Relaxed structures from a DFT study of Pt on Si's site at the Frank partial of vacancy type in Si (Fd-3m)

They can include metastable forms and reference structures, such as a clean host or a free molecule. Learned potentials proposed many of the starting structures, and made any amorphous part.

The defect in the dipole's cell (PtSi615), relaxed in r2SCAN:
616
Lattice="21.269 -20.057 -2.2998 19.0102 20.057 1.6686 0 0 15.3992" pbc="T T T"
Si 34.017 -6.05 -0.561
Si 34.01 -3.65 -0.567
Si 29.544 -3.195 -0.552
Si 36.244 -2.792 -0.588
Si 36.202 -0.397 -0.596
Si 31.846 -7.064 -0.531
Si 29.335 -0.757 -0.476
Si 22.987 -13.394 -0.354
Si 23.022 -11.043 -0.363
Si 29.711 -10.612 -0.442
Si 25.25 -10.179 -0.394
Si 25.282 -7.825 -0.398
Si 20.754 -7.29 -0.361
Si 27.467 -6.838 -0.437
Si 20.756 -4.983 -0.365
Si 27.488 -4.475 -0.417
Si 16.358 -4.163 -0.353
Si 22.962 -4.211 -0.374
Si 18.635 -1.136 -0.392
Si 18.415 -17.28 -0.316
Si 20.693 -16.529 -0.331
Si 20.73 -14.179 -0.33
Si 16.196 -13.295 -0.287
Si 16.211 -10.936 -0.286
Si 18.492 -10.328 -0.324
Si 18.513 -8.01 -0.338
Si 14.028 -6.868 -0.292
Si 14.049 -4.535 -0.333
Si 22.858 -1.928 -0.342
Si 24.99 -1.12 -0.263
Si 24.887 1.151 -0.255
Si 11.765 -9.696 -0.185
Si 11.737 -7.31 -0.158
Si 7.358 -6.046 -0.079
Si 27.15 1.465 -0.077
Si 7.391 -3.63 -0.037
Si 9.663 -2.882 -0.044
Si 0.542 0.388 0.04
Si 2.798 -0.383 0.056
Si 7.309 0.436 0.137
Si 9.549 -0.35 0.246
Si 13.203 -1.363 1.263
Si 32.794 -0.442 1.344
Si 39.663 -0.382 1.322
Si 37.404 0.391 1.311
Si 30.593 0.555 1.263
Si 30.704 -6.348 1.402
Si 30.704 -3.921 1.38
Si 32.861 -2.882 1.364
Si 15.484 -1.137 1.414
Si 30.647 3.028 1.406
Si 32.909 3.717 1.397
Si 32.935 6.123 1.427
Si 26.364 -13.269 1.542
Si 26.392 -10.894 1.528
Si 28.574 -9.901 1.49
Si 28.602 -7.516 1.485
Si 24.138 -7.138 1.535
Si 24.158 -4.808 1.543
Si 26.341 -3.826 1.517
Si 19.671 -1.916 1.531
Si 15.461 1.127 1.512
Si 28.557 7.382 1.502
Si 28.526 9.765 1.527
Si 21.845 -17.291 1.592
Si 24.108 -16.496 1.579
Si 17.314 -14.119 1.631
Si 24.133 -14.134 1.568
Si 19.592 -13.422 1.601
Si 19.626 -11.081 1.597
Si 21.88 -10.316 1.567
Si 15.119 -10.077 1.647
Si 21.91 -7.982 1.56
Si 15.12 -7.734 1.628
Si 17.412 -7.231 1.589
Si 17.44 -4.934 1.572
Si 19.662 -4.221 1.561
Si 12.975 -3.647 1.591
Si 26.345 -1.513 1.591
Si 21.826 -1.152 1.573
Pt 28.192 0.084 1.61
Si 21.789 1.15 1.629
Si 17.572 1.947 1.578
Si 23.975 4.183 1.623
Si 26.271 4.594 1.622
Si 19.574 5.003 1.646
Si 26.271 6.924 1.601
Si 21.794 8.04 1.638
Si 21.802 10.359 1.645
Si 24.082 10.988 1.613
Si 24.093 13.348 1.629
Si 12.844 -10.621 1.723
Si 23.948 1.905 1.695
Si 17.374 4.224 1.663
Si 12.78 4.412 1.734
Si 19.556 7.31 1.663
Si 14.994 7.801 1.71
Si 15.02 10.161 1.721
Si 17.247 11.04 1.688
Si 17.271 13.393 1.696
Si 19.527 14.186 1.671
Si 19.548 16.536 1.685
Si 21.823 17.291 1.671
Si 8.416 -6.984 1.831
Si 10.662 -6.357 1.792
Si 10.669 -3.94 1.839
Si 12.804 6.789 1.754
Si 10.559 10.587 1.779
Si 3.968 -3.548 1.919
Si 6.241 -2.8 1.906
Si 10.696 3.137 1.933
Si 6.225 3.652 1.941
Si 6.236 6.045 1.914
Si 8.417 7.042 1.881
Si 6.186 -0.389 2.037
Si 3.943 0.404 1.992
Si 3.985 2.796 1.954
Si 10.572 0.673 2.229
Si 12.625 -0.117 3.131
Si 29.674 -0.802 3.234
Si 36.275 -0.397 3.23
Si 34.033 0.406 3.217
Si 31.855 -7.074 3.321
Si 34.026 -6.058 3.285
Si 34.028 -3.661 3.276
Si 36.259 -2.793 3.256
Si 34.016 2.829 3.307
Si 36.288 3.57 3.288
Si 29.712 -10.614 3.41
Si 27.475 -6.82 3.423
Si 27.507 -4.45 3.427
Si 29.619 -3.224 3.355
Si 16.493 -1.895 3.355
Si 18.642 -1.136 3.443
Si 14.247 1.583 3.43
Si 29.634 4.025 3.368
Si 29.634 6.433 3.406
Si 31.877 7.05 3.369
Si 18.425 -17.277 3.538
Si 20.699 -16.527 3.522
Si 20.734 -14.177 3.522
Si 22.991 -13.391 3.497
Si 23.025 -11.04 3.489
Si 18.486 -10.335 3.526
Si 25.254 -10.174 3.459
Si 18.51 -8.015 3.512
Si 25.289 -7.817 3.455
Si 20.751 -7.292 3.487
Si 20.755 -4.984 3.483
Si 14.05 -4.536 3.516
Si 16.359 -4.163 3.495
Si 22.96 -4.212 3.467
Si 22.878 -1.926 3.481
Si 25.019 -1.138 3.476
Si 18.598 1.164 3.496
Si 20.748 1.932 3.539
Si 27.347 3.628 3.517
Si 22.891 4.958 3.546
Si 25.183 7.786 3.528
Si 25.175 10.13 3.53
Si 27.448 10.687 3.468
Si 16.184 -13.314 3.564
Si 16.203 -10.95 3.564
Si 14.028 -6.869 3.558
Si 25.046 1.126 3.588
Si 27.371 1.28 3.559
Si 13.985 3.864 3.631
Si 20.675 4.238 3.561
Si 16.174 4.816 3.599
Si 16.164 7.143 3.625
Si 22.899 7.258 3.555
Si 18.39 7.994 3.594
Si 18.402 10.327 3.606
Si 20.655 11.1 3.576
Si 20.676 13.439 3.589
Si 16.122 14.134 3.625
Si 22.953 14.146 3.562
Si 16.134 16.499 3.628
Si 18.393 17.298 3.613
Si 11.764 -9.698 3.665
Si 11.736 -7.311 3.692
Si 11.666 7.482 3.692
Si 11.7 9.871 3.695
Si 13.877 10.879 3.653
Si 13.897 13.257 3.654
Si 7.357 -6.044 3.771
Si 7.389 -3.629 3.814
Si 9.662 -2.881 3.806
Si 9.559 6.312 3.804
Si 2.796 -0.382 3.905
Si 0.541 0.389 3.888
Si 7.362 2.87 3.869
Si 9.548 3.882 3.853
Si 7.305 0.436 3.988
Si 9.547 -0.349 4.096
Si 13.209 -1.364 5.111
Si 32.977 -0.445 5.138
Si 30.756 0.339 5.054
Si 32.913 -2.885 5.212
Si 39.672 -0.381 5.178
Si 37.422 0.394 5.169
Si 30.617 2.911 5.245
Si 32.88 3.665 5.247
Si 28.576 -9.901 5.342
Si 28.613 -7.515 5.337
Si 30.73 -6.37 5.267
Si 30.761 -3.958 5.254
Si 15.491 -1.137 5.26
Si 32.921 6.087 5.276
Si 28.56 7.375 5.347
Si 21.844 -17.291 5.446
Si 24.107 -16.497 5.432
Si 24.133 -14.134 5.42
Si 26.364 -13.269 5.394
Si 19.623 -11.083 5.447
Si 26.394 -10.894 5.379
Si 21.877 -10.318 5.417
Si 21.903 -7.985 5.41
Si 17.408 -7.234 5.438
Si 24.129 -7.143 5.384
Si 17.437 -4.936 5.42
Si 24.14 -4.814 5.389
Si 19.659 -4.222 5.407
Si 26.328 -3.865 5.371
Si 12.976 -3.647 5.44
Si 19.673 -1.916 5.368
Si 21.828 -1.152 5.397
Si 15.464 1.128 5.355
Si 21.805 1.149 5.448
Si 17.576 1.946 5.415
Si 26.276 4.554 5.434
Si 26.278 6.897 5.432
Si 28.525 9.76 5.376
Si 17.313 -14.121 5.481
Si 19.591 -13.423 5.451
Si 15.113 -10.085 5.496
Si 15.117 -7.74 5.477
Si 26.133 -1.564 5.468
Si 23.973 1.892 5.486
Si 17.374 4.224 5.509
Si 23.976 4.173 5.46
Si 19.573 5.003 5.488
Si 19.555 7.311 5.51
Si 21.792 8.04 5.482
Si 21.801 10.36 5.493
Si 17.247 11.04 5.537
Si 24.079 10.992 5.459
Si 17.271 13.393 5.544
Si 24.091 13.352 5.477
Si 19.526 14.187 5.519
Si 19.548 16.537 5.533
Si 21.823 17.293 5.52
Si 12.839 -10.632 5.571
Si 10.662 -6.357 5.641
Si 12.78 4.412 5.583
Si 12.804 6.79 5.603
Si 14.993 7.801 5.559
Si 15.02 10.161 5.57
Si 10.563 10.58 5.63
Si 8.416 -6.984 5.679
Si 10.669 -3.939 5.688
Si 27.758 0.154 5.723
Si 8.417 7.041 5.732
Si 3.965 -3.546 5.77
Si 6.239 -2.799 5.756
Si 3.935 0.404 5.846
Si 3.983 2.795 5.805
Si 10.697 3.137 5.783
Si 6.223 3.652 5.792
Si 6.235 6.044 5.765
Si 6.181 -0.388 5.889
Si 10.575 0.672 6.078
Si 29.69 -0.686 6.886
Si 12.63 -0.117 6.978
Si 34.034 -6.06 7.14
Si 34.045 -3.663 7.134
Si 29.589 -3.161 7.131
Si 36.272 -2.792 7.113
Si 36.297 -0.397 7.097
Si 34.068 0.406 7.08
Si 36.287 3.571 7.138
Si 31.868 -7.087 7.183
Si 16.499 -1.895 7.202
Si 34.018 2.824 7.158
Si 29.622 3.988 7.201
Si 29.627 6.409 7.247
Si 31.869 7.036 7.214
Si 22.988 -13.392 7.348
Si 23.024 -11.04 7.338
Si 29.714 -10.615 7.261
Si 25.253 -10.171 7.308
Si 25.289 -7.813 7.302
Si 20.742 -7.299 7.337
Si 27.479 -6.813 7.268
Si 20.742 -4.992 7.333
Si 27.513 -4.437 7.275
Si 16.358 -4.162 7.344
Si 22.943 -4.219 7.318
Si 22.789 -1.937 7.349
Si 18.65 -1.137 7.288
Si 18.6 1.164 7.332
Si 14.252 1.583 7.276
Si 27.447 10.686 7.315
Si 18.413 -17.279 7.393
Si 20.693 -16.529 7.375
Si 20.73 -14.178 7.373
Si 16.178 -13.318 7.413
Si 16.198 -10.955 7.414
Si 18.48 -10.339 7.375
Si 18.502 -8.02 7.361
Si 14.027 -6.87 7.407
Si 14.05 -4.536 7.365
Si 24.897 -1.115 7.381
Si 20.75 1.931 7.362
Si 27.319 3.691 7.381
Si 20.67 4.237 7.404
Si 16.175 4.816 7.447
Si 22.885 4.955 7.382
Si 22.898 7.257 7.396
Si 25.182 7.782 7.357
Si 18.39 7.994 7.442
Si 25.174 10.127 7.369
Si 20.654 11.101 7.424
Si 20.675 13.44 7.438
Si 22.951 14.149 7.411
Si 11.763 -9.7 7.512
Si 11.736 -7.313 7.54
Si 24.872 1.151 7.483
Si 13.986 3.864 7.48
Si 16.164 7.143 7.474
Si 11.668 7.48 7.544
Si 11.702 9.869 7.548
Si 18.401 10.327 7.455
Si 13.879 10.878 7.504
Si 13.901 13.256 7.505
Si 16.126 14.134 7.476
Si 16.139 16.498 7.479
Si 18.397 17.298 7.464
Si 7.356 -6.044 7.62
Si 27.146 1.391 7.609
Si 7.389 -3.629 7.663
Si 9.662 -2.881 7.655
Si 7.363 2.869 7.719
Si 9.549 3.881 7.703
Si 9.56 6.311 7.655
Si 2.789 -0.382 7.763
Si 0.53 0.389 7.753
Si 7.306 0.436 7.838
Si 9.549 -0.349 7.946
Si 30.694 0.367 8.863
Si 32.895 -2.869 9.048
Si 13.215 -1.363 8.959
Si 32.923 -0.429 8.969
Si 39.653 -0.381 9.05
Si 30.716 -6.335 9.096
Si 30.724 -3.901 9.062
Si 15.497 -1.136 9.109
Si 37.39 0.393 9.052
Si 30.601 2.919 9.096
Si 32.87 3.662 9.094
Si 32.914 6.083 9.125
Si 26.365 -13.267 9.242
Si 26.394 -10.892 9.227
Si 28.576 -9.897 9.189
Si 28.613 -7.508 9.181
Si 24.124 -7.147 9.232
Si 24.128 -4.819 9.237
Si 26.316 -3.873 9.213
Si 19.646 -1.919 9.235
Si 15.469 1.129 9.2
Si 28.554 7.37 9.189
Si 28.525 9.757 9.222
Si 21.845 -17.292 9.295
Si 24.108 -16.496 9.281
Si 17.302 -14.128 9.332
Si 24.134 -14.134 9.269
Si 19.583 -13.428 9.301
Si 19.618 -11.088 9.296
Si 21.873 -10.322 9.266
Si 15.111 -10.086 9.345
Si 21.898 -7.989 9.258
Si 15.113 -7.741 9.327
Si 17.404 -7.237 9.289
Si 17.431 -4.939 9.271
Si 19.652 -4.225 9.26
Si 12.977 -3.645 9.289
Si 26.074 -1.58 9.323
Si 21.792 -1.15 9.279
Si 21.715 1.151 9.318
Si 17.581 1.946 9.258
Si 23.947 4.196 9.316
Si 26.241 4.607 9.284
Si 19.572 5.002 9.336
Si 26.262 6.935 9.281
Si 21.793 8.039 9.328
Si 21.801 10.359 9.34
Si 24.08 10.99 9.303
Si 24.091 13.35 9.324
Si 12.837 -10.632 9.42
Si 23.851 1.923 9.378
Si 17.374 4.223 9.357
Si 12.783 4.41 9.433
Si 19.555 7.31 9.357
Si 14.995 7.8 9.411
Si 15.021 10.162 9.423
Si 17.248 11.04 9.389
Si 17.27 13.394 9.398
Si 19.526 14.187 9.372
Si 19.547 16.538 9.387
Si 21.821 17.292 9.373
Si 8.416 -6.983 9.527
Si 10.663 -6.356 9.49
Si 10.67 -3.938 9.536
Si 12.806 6.788 9.455
Si 10.569 10.572 9.489
Si 3.967 -3.55 9.62
Si 6.24 -2.801 9.606
Si 27.688 0.121 9.587
Si 10.699 3.136 9.633
Si 6.224 3.651 9.642
Si 6.237 6.044 9.615
Si 8.418 7.039 9.583
Si 6.183 -0.389 9.739
Si 3.937 0.403 9.697
Si 3.985 2.795 9.655
Si 10.579 0.671 9.927
Si 29.633 -0.679 10.718
Si 12.636 -0.115 10.827
Si 31.85 -7.064 11.021
Si 34.02 -6.048 10.99
Si 34.015 -3.648 10.984
Si 29.571 -3.154 10.973
Si 36.247 -2.79 10.966
Si 36.208 -0.395 10.975
Si 33.93 0.402 10.971
Si 33.986 2.821 11.016
Si 36.268 3.563 10.991
Si 29.603 4.003 11.047
Si 29.714 -10.615 11.106
Si 25.287 -7.814 11.149
Si 27.475 -6.815 11.113
Si 27.505 -4.438 11.12
Si 16.489 -1.896 11.06
Si 14.262 1.582 11.126
Si 29.619 6.42 11.096
Si 31.864 7.037 11.062
Si 18.412 -17.28 11.238
Si 20.692 -16.53 11.221
Si 20.729 -14.179 11.221
Si 22.988 -13.392 11.196
Si 23.023 -11.04 11.186
Si 18.478 -10.341 11.225
Si 25.252 -10.172 11.156
Si 18.501 -8.022 11.211
Si 20.741 -7.301 11.187
Si 20.74 -4.993 11.184
Si 14.049 -4.536 11.216
Si 16.357 -4.163 11.196
Si 22.941 -4.222 11.171
Si 22.786 -1.941 11.217
Si 18.637 -1.135 11.156
Si 18.567 1.164 11.197
Si 20.706 1.937 11.242
Si 27.294 3.744 11.21
Si 22.874 4.97 11.246
Si 25.174 7.799 11.215
Si 25.171 10.139 11.221
Si 27.446 10.688 11.162
Si 16.171 -13.321 11.263
Si 16.195 -10.956 11.263
Si 14.027 -6.869 11.257
Si 24.898 -1.119 11.259
Si 24.808 1.148 11.327
Si 13.988 3.862 11.331
Si 20.661 4.243 11.26
Si 16.178 4.813 11.298
Si 16.167 7.141 11.324
Si 22.89 7.268 11.252
Si 18.393 7.991 11.293
Si 18.403 10.325 11.306
Si 20.656 11.098 11.275
Si 20.676 13.438 11.289
Si 16.125 14.135 11.332
Si 22.953 14.144 11.261
Si 16.138 16.5 11.339
Si 18.395 17.298 11.321
Si 11.763 -9.696 11.361
Si 11.736 -7.31 11.39
Si 27.072 1.455 11.379
Si 11.67 7.476 11.397
Si 11.706 9.864 11.404
Si 13.879 10.879 11.358
Si 13.9 13.258 11.363
Si 7.358 -6.046 11.47
Si 7.39 -3.63 11.512
Si 9.663 -2.882 11.505
Si 9.562 6.308 11.505
Si 2.792 -0.384 11.613
Si 0.534 0.388 11.604
Si 7.364 2.869 11.569
Si 9.551 3.88 11.552
Si 7.31 0.435 11.686
Si 9.551 -0.35 11.794
Si 13.207 -1.362 12.812
Si 30.389 0.4 12.815
Si 30.701 -6.335 12.945
Si 30.697 -3.903 12.915
Si 32.857 -2.874 12.912
Si 32.73 -0.438 12.891
Si 39.646 -0.383 12.89
Si 37.377 0.391 12.891
Si 32.844 3.659 12.95
Si 28.575 -9.902 13.035
Si 28.605 -7.516 13.028
Si 15.488 -1.137 12.965
Si 30.55 2.953 12.968
Si 32.902 6.084 12.977
Si 28.551 7.381 13.04
Si 21.845 -17.292 13.142
Si 24.108 -16.496 13.129
Si 24.133 -14.134 13.117
Si 19.586 -13.425 13.149
Si 26.364 -13.269 13.09
Si 19.621 -11.084 13.145
Si 26.392 -10.894 13.076
Si 21.877 -10.318 13.115
Si 21.904 -7.983 13.107
Si 17.408 -7.233 13.139
Si 24.133 -7.14 13.081
Si 17.435 -4.936 13.122
Si 24.14 -4.808 13.087
Si 19.657 -4.223 13.113
Si 26.336 -3.858 13.067
Si 12.976 -3.646 13.139
Si 19.654 -1.918 13.093
Si 21.804 -1.149 13.146
Si 15.463 1.128 13.063
Si 17.574 1.946 13.13
Si 26.242 4.619 13.147
Si 26.259 6.943 13.132
Si 28.524 9.764 13.072
Si 17.306 -14.124 13.179
Si 15.116 -10.079 13.195
Si 15.117 -7.736 13.177
Si 26.147 -1.55 13.173
Si 21.714 1.152 13.174
Si 23.85 1.926 13.245
Si 17.373 4.224 13.213
Si 23.949 4.199 13.168
Si 19.572 5.003 13.196
Si 19.555 7.311 13.213
Si 21.792 8.041 13.187
Si 21.801 10.36 13.194
Si 17.249 11.039 13.239
Si 24.081 10.989 13.161
Si 24.092 13.349 13.177
Si 17.272 13.392 13.249
Si 19.527 14.185 13.222
Si 19.549 16.536 13.239
Si 21.823 17.29 13.224
Si 12.841 -10.621 13.27
Si 10.663 -6.357 13.341
Si 12.784 4.408 13.284
Si 12.807 6.785 13.306
Si 14.996 7.799 13.261
Si 15.022 10.16 13.274
Si 10.561 10.586 13.33
Si 8.416 -6.984 13.379
Si 10.669 -3.94 13.387
Si 27.652 0.317 13.368
Si 8.418 7.04 13.43
Si 3.969 -3.55 13.47
Si 6.242 -2.801 13.456
Si 3.945 0.403 13.543
Si 3.986 2.795 13.504
Si 10.698 3.136 13.483
Si 6.225 3.652 13.49
Si 6.237 6.044 13.464
Si 6.188 -0.39 13.586
Si 10.574 0.672 13.777
Si 12.626 -0.117 14.68
Si 33.917 0.399 14.807
Si 36.272 3.564 14.834
Si 16.488 -1.895 14.911
Si 33.991 2.826 14.858
Si 29.599 4.04 14.917
Si 29.622 6.445 14.95
Si 31.869 7.051 14.914
Si 14.249 1.581 14.982
Si 27.447 10.686 15.016
Si 18.588 1.164 15.059
Si 20.735 1.934 15.112
Si 27.293 3.744 15.067
Si 20.67 4.24 15.115
Si 22.885 4.963 15.106
Si 22.896 7.262 15.107
Si 25.181 7.787 15.078
Si 18.391 7.992 15.145
Si 25.174 10.13 15.077
Si 20.656 11.099 15.127
Si 20.678 13.438 15.139
Si 22.955 14.145 15.113
Si 13.986 3.862 15.183
Si 16.175 4.815 15.15
Si 16.166 7.142 15.176
Si 11.667 7.482 15.243
Si 11.7 9.872 15.247
Si 18.403 10.325 15.157
Si 13.876 10.882 15.205
Si 13.894 13.262 15.208
Si 16.12 14.135 15.178
Si 16.129 16.5 15.184
Si 18.389 17.297 15.167
Si 7.364 2.87 15.418
Si 9.55 3.882 15.402
Si 9.56 6.311 15.354
